Simulation summary

Q: What does r2SCAN+U give for CaCuHg₂F₈ (space group P-1, No. 2)?
A: The magnetic moment is 0.1 μB/atom.

Task: estimate the r²SCAN result for Y₂ScAlS₆ (space group R3, No. 146).
Answer: mean Bader charge (Y) 2.07 e, mean Bader charge (Sc) 1.88 e, mean Bader charge (Al) 2.36 e and mean Bader charge (S) -1.40 e

Q: What does r²SCAN give for Ti₅Ga₂Sn₂ (space group P2₁/c, No. 14)?
A: The formation energy is -0.4 eV/atom.

Task: estimate the r²SCAN result for Ti4TaPd3 (space group Pmmm).
Answer: electrons per atom (filled shells, Ti 3d) 2.8, band centre from the Fermi level (filled shells, Ti 3d) -1.72 eV, electrons per atom (filled shells, Ta 5d) 4.2, band centre from the Fermi level (filled shells, Ta 5d) -1.61 eV, electrons per atom (filled shells, Pd 4d) 9.2 and band centre from the Fermi level (filled shells, Pd 4d) -3.96 eV

Task: estimate the r²SCAN result for Ag₂Cr₂SiS₆ (space group C2/m, No. 12).
Answer: mean Bader basin volume (Ag) 25.7 Å³, mean Bader basin volume (Cr) 9.5 Å³, mean Bader basin volume (Si) 5.4 Å³ and mean Bader basin volume (S) 23.9 Å³

Task: estimate the r²SCAN result for LuTiO₃Br (space group C2/m, No. 12).
Answer: distance to the next valence band 0.00 eV

Q: What does r²SCAN give for Sr₂Mg₁₂Ag₅ (space group R-3m, No. 166)?
A: The plasma frequency is 4.08 eV, the rms Fermi velocity is 6.00 ×10⁵ m/s, the resistivity times mean free path is 19.2 ×10⁻¹⁶ Ω m², the lowest plasma frequency is 3.93 eV, the highest plasma frequency is 4.36 eV and the resistivity times mean free path along best axis is 17.8 ×10⁻¹⁶ Ω m².

Task: estimate the r²SCAN result for Mg₃Cu₂ (space group P-3m1, No. 164).
Answer: colour CIELAB (L*) 87, colour CIELAB (a*) 0.00, colour CIELAB (b*) 2 and colour CIELAB (C*) 2

Q: What does r²SCAN give for Ce2PoO2 (space group I4/mmm)?
A: The mean Bader basin volume (Ce) is 19.9 Å³, the mean Bader basin volume (Po) is 44.6 Å³ and the mean Bader basin volume (O) is 13.6 Å³.

Task: estimate the r²SCAN result for V₄Cr₂Mn₃ (space group P-3m1, No. 164).
Answer: magnetic moment 0.0 μB/atom

Task: estimate the r2SCAN+rVV10 result for CsLiGd₂S₄ (space group Cmcm, No. 63).
Answer: energy above hull 0.0 meV/atom, cohesive energy 5.02 eV/atom and density 4.83 g/cm³

Task: estimate the r²SCAN result for Sc2Pd7Au3 (space group Fmmm).
Answer: volume 16 Å³/atom

Q: What does r²SCAN give for La₂ScRh₃Ge₄ (space group P-4m2, No. 115)?
A: The width of hyperbolic range is 0.00 eV and the mean interband ε2 from 800 to 2500 nm is 32.

Task: estimate the r²SCAN result for SrLaAu3 (space group Cmcm).
Answer: mean Bader charge (Sr) 1.47 e, mean Bader charge (La) 1.56 e and mean Bader charge (Au) -1.01 e

Q: What does r²SCAN give for Sc₆Pd₅Sb (space group Cmmm, No. 65)?
A: The reflectance (450 nm) is 28 %, the reflectance (550 nm) is 37 %, the reflectance (633 nm) is 47 % and the reflectance (650 nm) is 49 %.

Q: What does r²SCAN give for Sr₂ScNi₉ (space group R-3m, No. 166)?
A: The states at the Fermi level is 0.61 per eV per atom.

Q: What does r²SCAN give for MnNi₂Ir (space group P4/mmm, No. 123)?
A: The sizes of spin moments (with spin-orbit coupling, Mn) is 3.44 μB, the sizes of spin moments (with spin-orbit coupling, Ni) is 0.56 μB, the sizes of spin moments (with spin-orbit coupling, Ir) is 0.22 μB and the net spin moment (with spin-orbit coupling) is 4.68 μB per formula unit.

Task: estimate the r²SCAN result for MgCdS₂ (space group P-4m2, No. 115).
Answer: electron effective mass 0.25 m_e

Q: What does r²SCAN give for VNi₆Cu (space group P-6m2, No. 187)?
A: The mean Bader charge (V) is 1.13 e, the mean Bader charge (Ni) is -0.20 e and the mean Bader charge (Cu) is 0.10 e.

Task: estimate the r²SCAN result for Co₄AgGa₅ (space group P4/mmm, No. 123).
Answer: computed band gap 0.0 eV

Task: estimate the r2SCAN+rVV10 result for SrCaCdBr₆ (space group P-31c, No. 163).
Answer: mean Bader basin volume (Sr) 19.9 Å³, mean Bader basin volume (Ca) 13.6 Å³, mean Bader basin volume (Cd) 16.9 Å³ and mean Bader basin volume (Br) 40.2 Å³

Task: estimate the r2SCAN+rVV10 result for SnTeSe₃ (space group P6₃mc, No. 186).
Answer: wavelength (dip in reflectance) 510 nm and reflectance (dip in reflectance) 54 %

Q: What does r2SCAN+U+rVV10 give for cobalt dioxide (CoO₂) (space group C2/m, No. 12)?
A: The field gradient Vzz (Co) is 12.4 ×10²¹ V/m², the field gradient's asymmetry (Co) is 0.79, the quadrupole coupling size (Co) is 126 MHz, the highest NQR line (Co) is 25.3 MHz, the field gradient Vzz (O) is -2.58 ×10²¹ V/m² and the field gradient's asymmetry (O) is 0.00.

Task: estimate the r2SCAN+U result for Cs₃U₂SCl₁₀ (space group I4/mmm, No. 139).
Answer: electron mass (in the ab plane) 29 m_e and electron mass (along c) 4.2 m_e